crystal; symmetry; system; functional; result
NiSbAs; Pmn21; neutral Sb-on-Ni antisite, 24-atom cell; r2SCAN; density of states within about 0.4 eV of the Fermi energy 0.359 states/eV per atom
tetragonal TaHfN(1 0 0) slab; P4/nmm; thickness t = 8.2 Å; r2SCAN+D3(BJ)+SOC; work function 3.44 eV